* thortveitite-type Sc₂Ge₂O₇, germanium-site boron (BGe), 1 in 6: DSH computed HOMO-LUMO energy gap ΔE_HL 4.302 eV, total magnetic moment per cell 1 μB, largest single-site spin moment (m_max) 0.593 μB